Q: What does r²SCAN+rVV10 on rescaled r²SCAN geometries give for Hᵢ diffusion in orthorhombic NiSi [Pnma] (remark: not checked against measurements)?
A: The diffusion barrier along [010] without ZPE correction is 0.30 eV and the diffusion barrier along [010] with r2SCAN zero-point correction is 0.31 eV.